First-principles data

## magnesium selenide (P4₂/mnm, No. 136), (100) plane strained biaxially by -0.8%
PBEsol+D4 results
static dielectric constant κ: 7

## Ge₃Si₂ (Imma, No. 74)
hybrid DFT (HSE06) results
remark: doubtful: it includes the strain energy of another functional's geometry
formation energy per atom: 0.0 eV per atom